HSE06 ΔSCF on r2SCAN+rVV10 geometries predicts that an F atom (bonded to C; one of 3 alike) of intact adsorbed CF3COOH on bare Ge(100) slab with p(2×2) dimer buckling (coverage 0.78 per nm²) has a F 1s binding energy (referenced to the vacuum level of the adsorbate-free surface, calibrated to one measured line) of 692.33 eV.
r2SCAN ΔSCF on r2SCAN+rVV10 geometries predicts that an F atom (bonded to B) of intact adsorbed BF3 on bare MgO(100) (coverage 0.71 per nm²) (remark: its lab check passed, but had no case like this) has a F 1s binding energy (referenced to the vacuum level of the adsorbate-free surface, calibrated to one measured line) of 690.83 eV.
HSE06 ΔSCF on r2SCAN+rVV10 geometries predicts that an F atom (bonded to 2 Ti of the surface) of reacted MoF6 (split into F4MoO (with O from the slab, on O and Ti) and 2 × F (on Ti)) on bare rutile TiO2(110) (coverage 0.87 per nm²) (remark: its lab check passed, but had no case like this; other products may be lower) has a F 1s binding energy (referenced to the vacuum level of the adsorbate-free surface, calibrated to one measured line) of 690.58 eV.
r2SCAN ΔSCF on r2SCAN+rVV10 geometries predicts that an F atom (in F5Mo; bonded to Mo; accepting an H bond from O; one of 4 alike) of reacted MoF6 (split into F5MoO (with O from the slab, on Hf) and F (on Hf)) on OH-terminated m-HfO2(001) (7.6 bridging OH nm⁻²) (coverage 0.95 per nm²) (remark: its lab check passed, but had no case like this; other products may be lower) has a F 1s binding energy (referenced to the vacuum level of the adsorbate-free surface, calibrated to one measured line) of 690.67 eV.
PBEsol ΔSCF on r2SCAN+rVV10 geometries predicts that an F atom (bonded to 2 W of the surface; one of 3 alike) of the adsorbed product of the step WF4* → WF3* + F* (earlier: WF6 dissociates at its bond to F, then the fragment gives F to the face) on bare W(110) surface (coverage 0.88 per nm²) (remark: its lab check passed, but had no case like this; the product may have lower forms) has a F 1s core-level binding energy relative to EF (calibrated against one experimental peak) of 684.53 eV.
r2SCAN ΔSCF on r2SCAN+rVV10 geometries gives an F atom (bonded to W) of intact adsorbed WF6 on bare Co(0001) surface (coverage 1.19 per nm²) (remark: its lab check passed, but had no case like this; partly dissociated, with a bond stretched by over 18%) a F 1s core-level binding energy relative to EF (calibrated against one experimental peak) of 683.67 eV.
r2SCAN ΔSCF on r2SCAN+rVV10 geometries gives a surface F atom (bonded to 3 Zn; 3.0 Å below the adsorbate-free surface's top heavy atom; one of 2 alike) beside reacted BCl3 (split into BCl2 (on O) and Cl (on Zn)) on fluorinated wurtzite-phase ZnO(10-10) carrying 11.9 F/nm² (coverage 0.75 per nm²) (remark: its lab check passed, but had no case like this; the surface is metastable, as it has a lower form; other products may be lower) a F 1s binding energy (referenced to the vacuum level of the adsorbate-free surface, calibrated to one measured line) of 691.11 eV.
HSE06 ΔSCF gives an added F atom (bonded to 2 Hf at 2.08 to 2.10 Å with an angle of 153°; 0.9 Å into the monoclinic HfO2 from the interface) at an O vacancy with added 2 F (charge 0; 0.1 Å into the amorphous SiO2 from the interface) in a stack of layer of (001)-oriented m-HfO2 with an amorphous SiO2 underlayer (remark: atoms' shifts narrowly missed their lab check; one small model of the interface; atoms move off their sites) a core-level F 1s binding energy (from the valence band maximum of monoclinic HfO2, calibrated to one measured line) of 682.35 eV.